Cl on As's site in zinc-blende GaAs [F-43m] (charge +1, spin 1/2, about C3v symmetry, nucleus: Cl with 3 Ga at 2.58 to 2.60 Å, part of the defect, 3.04 Å from the atom with the most spin) was studied in HSE06 (remark: this charge is never the stable one), where its ³⁵Cl nuclear quadrupole coupling constant e²qQ/h equals 23.1 MHz, its η equals 0.00, its spin density integrated over the atom's Voronoi cell equals 0.077 electrons, its local s-channel spin population (PAW-sphere projection) equals 0.014 electrons, its p-projected spin magnetization within the atom's PAW sphere equals 0.026 electrons and its atomic d spin population ρ<sub>d</sub> (PAW sphere) equals 0.002 electrons.